Simulation summary

Crystal	Space group	Method	Result
Ag2MgAlTe4	I-4	r²SCAN+rVV10	Al NQCC (absolute value) 0.338 MHz; highest Al NQR frequency 0.101 MHz; principal EFG component Vzz at the Te site 14.3 ×10²¹ V/m²; EFG asymmetry parameter η at the Te site 0.80
Mg3Pd2Ga intermetallic	P4/mmm, no. 123	DFT (r2SCAN)	Ga NQCC (absolute value) 3.08 MHz; highest Ga NQR frequency 1.54 MHz
lanthanum platinum gold germanide La2Pt3AuGe4	P-4m2, no. 115	DFT (r2SCAN)	bandgap calculated with spin–orbit coupling (SOC) 0.00 eV
FeCo5Al4 intermetallic	P4/mmm, no. 123	DFT (r2SCAN)	mean atomic volume 11.4 Å³/atom
Y4As3P	Cmmm, no. 65	DFT (r2SCAN)	C11 158 GPa; C12 28.3 GPa; C13 63.9 GPa; C22 194 GPa; C23 28.5 GPa; C33 157 GPa
Tl2VBrCl5	Imm2	r²SCAN+U+rVV10	energy above the convex hull 18 meV/atom; density ρ 5.13 g/cm^3; ΔHf (incl. SOC) -1.172 eV per atom
nickel boride Ni2B	Pnma, no. 62	DFT (r2SCAN)	optical absorption per unit volume of a small spherical particle in water between 400 and 700 nm 15 μm²/μm³; optical absorption per unit volume of a small spherical particle in water between 700 and 1350 nm 5.5 μm²/μm³
Tl3PrS3	P21/m	r²SCAN+rVV10	nearest-neighbour Pr–S distance 2.82 Å; nearest-neighbour Tl–S distance 2.93 Å